{"formula": "InAl2P3", "sg": "Cm", "case": "Hf substituting for In (site 2 of 2), 1 in 6", "xc": "PBEsol", "remark": "doubtful", "substitutional energy [eV]": 0.35}
{"formula": "Zr3SiO8", "sg": "Cmmm", "case": "neutral vacant zirconium site (site 1 of 2), 24-atom cell, from the pure elements", "xc": "PBEsol", "E_f [eV]": 14.99}
{"formula": "Si2CGe", "sg": "Pmn2_1", "case": "(1 0 0)-oriented surface, 8.6 Å film", "xc": "PBEsol", "remark": "doubtful: it includes the strain energy of another functional's geometry", "γ_surf [J/m2]": 1.25}
{"formula": "NbW2ZrSi4", "sg": "Pm", "xc": "r2SCAN", "density [g/cm³]": 9.035, "mean distance to the closest neighbouring atom [Å]": 2.545, "unit-cell edge length a [Å]": 6.150, "lattice parameter b [Å]": 4.036, "c lattice constant [Å]": 9.840, "interaxial angle β in the conventional cell [°]": 91.86}
{"formula": "Sr2HfRuO6", "sg": "C2/m", "case": "N substituting for O (5-fold site), 8.33% N", "xc": "r2SCAN", "unit-cell edge length a [Å]": 9.834, "lattice parameter b [Å]": 5.653, "c lattice constant [Å]": 5.695, "average distance from the impurity site to the 2 nearest atoms [Å]": 1.982, "volume change per atom [%]": 0.521}
{"formula": "ordered CdTe0.75S0.25", "sg": "P-43m", "xc": "PBE", "V/N [Å^3/atom]": 33.6}
{"formula": "ordered W0.5Mo0.5S2", "sg": "Pmma", "case": "two-dimensional (2D) nanosheet, 2 layers", "xc": "rVV10", "E_vac − E_VBM [eV]": 5.48}
{"formula": "MoSeTe", "sg": "C2/m", "case": "two-dimensional (2D) nanosheet, 1 layer", "xc": "rev-vdW-DF2", "cleaving energy [J/m2]": 0.35}
{"formula": "Ti8C5", "sg": "R-3m", "case": "neutral Ti vacancy (3-fold site), 26-atom cell", "xc": "PBEsol", "density of states within about 0.4 eV of the Fermi energy [states/eV per atom]": 0.603}
{"formula": "HfZrCl8", "sg": "P2", "xc": "r2SCAN", "remark": "doubtful: it includes the strain energy of another functional's geometry", "energy relative to the composition-weighted average of HfCl4 and ZrCl4 in their P2/c forms [meV/atom]": -0.034}
{"formula": "beta-tin Si", "sg": "I41/amd", "case": "(001) surface, 7.9 Å film", "xc": "LDA", "calculated electronic band gap [eV]": 0.00, "measured": "bulk Si (diamond, Fd-3m): band gap = 1.12 eV (300 K)"}
{"formula": "YCoNi4", "sg": "Cmmm", "xc": "PBEsol", "V/N [Å^3/atom]": 13.1}
{"formula": "CoS2", "sg": "Pa-3", "case": "neutral Co vacancy, 24-atom cell", "xc": "PBEsol", "remark": "doubtful", "total magnetic moment per cell [μ_B]": 3.192}
{"formula": "LaY2LuO6", "sg": "Cm", "xc": "MACE-MPA-0 (machine-learned potential)", "G_Hill [GPa]": 43.37, "modulus of elasticity (Hill average) [GPa]": 113.8, "highest Γ-point phonon frequency of the simulation cell [cm-1]": 566.9, "energy relative to the composition-weighted average of La3LuO6 and Y3LuO6 in their Cm forms [meV/atom]": 13.25, "νH": 0.312, "polycrystalline longitudinal sound velocity [km s⁻¹]": 4.833}
{"formula": "6R-tantalum disulfide", "case": "two-dimensional (2D) nanosheet, 4 layers", "xc": "PBE+D3(BJ)", "mean distance to the closest neighbouring atom [Å]": 2.466, "height difference Δz between the highest and lowest atoms [Å]": 20.63, "avg. interlayer spacing [Å]": 5.839}
{"formula": "ordered HgS0.2Te0.8", "sg": "R3m", "xc": "TPSS", "density of states within about 0.4 eV of the Fermi energy [states/eV per atom]": 0.065}
{"formula": "MgMnO2", "sg": "C2/m", "case": "Fe substituting for Mn, 1 in 8", "xc": "PBEsol", "total magnetic moment per cell [μ_B]": 1, "max. atomic spin moment ms [μ_B]": 4.026}
{"formula": "InGaN2", "sg": "P-4m2", "xc": "GFN1-xTB (tight binding)", "V/N [Å^3/atom]": 14.8}
{"formula": "NiCu2Al", "sg": "F-43m", "case": "neutral vacant nickel site, 32-atom cell", "xc": "r2SCAN", "density of states within about 0.4 eV of the Fermi energy [states/eV per atom]": 0.371}
{"formula": "WMoSSe3", "sg": "Cm", "case": "neutral molybdenum self-interstitial, 24-atom cell, from the pure elements", "xc": "PBE", "remark": "doubtful: it includes the strain energy of another functional's geometry", "E_f [eV]": 3.61}
{"formula": "Ni2TlS2", "sg": "I4/mmm", "case": "(1 0 0)-oriented surface, 3.7 Å film", "xc": "PBEsol", "work function Φ [eV]": 4.69}
{"formula": "NbWSi4", "sg": "C2/m", "case": "(100) surface, 4.0 Å film", "xc": "PBE", "density of states within about 0.2 eV of the Fermi energy [states/eV per atom]": 0.871}
{"formula": "2H-gallium arsenide", "case": "(10-10)-oriented surface, 10.4 Å film", "xc": "PBEsol", "calculated lowest direct bandgap [eV]": 0.984, "measured": "bulk GaAs (F-43m): band gap = 1.5 eV (0 K)"}
{"formula": "ZrTi3Cr2N6", "sg": "P2/m", "case": "C substituting for N (next to 4 Cr and 2 Ti), 16.7% C", "xc": "HSE06", "remark": "doubtful", "total magnetic moment per cell [μ_B]": 4.081, "max. atomic spin moment ms [μ_B]": 2.618}
{"formula": "KBa", "sg": "Pm-3m", "xc": "optB88-vdW", "V/N [Å^3/atom]": 58.6}
{"formula": "TaAl12", "sg": "Im-3", "case": "(0 0 1)-oriented surface, 7.7 Å film", "xc": "r2SCAN", "remark": "doubtful: it includes the strain energy of another functional's geometry", "γ_surf [J/m2]": 1.10}
{"formula": "rocksalt strontium oxide", "sg": "Fm-3m", "case": "(0 0 1)-oriented surface, 10.3 Å film", "xc": "HSE06@PBE", "calculated lowest direct bandgap [eV]": 3.792, "measured": "bulk SrO (NaCl type, Fm-3m): smallest direct gap = 5.79 eV (single crystal, 2 K, direct gap at X point)"}
{"formula": "CsVBr3", "sg": "P63/mmc", "case": "neutral V vacancy, 30-atom cell, from the pure elements", "xc": "r2SCAN", "remark": "not the ground state", "E_f [eV]": 1.57}
{"formula": "SnPt2Se6", "sg": "P-3m1", "case": "neutral Se vacancy (site 1 of 3), 36-atom cell", "xc": "r2SCAN+D3(BJ)", "average outward movement of the atoms coordinating the defect site [Å]": 0.053, "maximum atomic displacement in the host lattice [Å]": 0.086}
{"formula": "Hf2CN", "sg": "P4/mmm", "case": "neutral vacant hafnium site (next to 2 C and 4 N), 32-atom cell", "xc": "PBEsol", "density of states within about 0.4 eV of the Fermi energy [states/eV per atom]": 0.184}
{"formula": "Cd2SiO4 (cadmium orthosilicate)", "sg": "Pbam", "xc": "PBE", "V/N [Å^3/atom]": 11.3}
{"formula": "ScSbO4", "sg": "I-4", "case": "lutetium substituting for scandium, 1 in 8", "xc": "PET-OMat-S (machine-learned potential)", "substitutional energy [eV]": -0.37}